DFT results

orthorhombic Cu4LaCa2Si4 [Immm, #71] / r2SCAN / mean atoms-in-molecules (AIM) basin volume for Ca 13.6 Å3 / mean atoms-in-molecules (AIM) basin volume for La 21.8 Å3 / mean atoms-in-molecules (AIM) basin volume for Cu 17.4 Å3 / mean atoms-in-molecules (AIM) basin volume for Si 21.4 Å3